Simulation summary

The recoil ejection of O from the surface of bare amorphous Al2O3 (kick along the outward normal to the O atom, which has 3 O-Al bonds to the surface and lies 0.71 Å below the highest atom, 1.11 nm² cell at 0 K) was studied in r2SCAN molecular dynamics (remark: not checked against measurements; a learned potential made the glass), where its outward kinetic energy of the emitted oxygen atom far from the surface, estimated for a recoil of 12.44 eV equals 1.06 eV and its outward kinetic energy of the emitted oxygen atom far from the surface, estimated for a recoil of 13.19 eV equals 2.17 eV.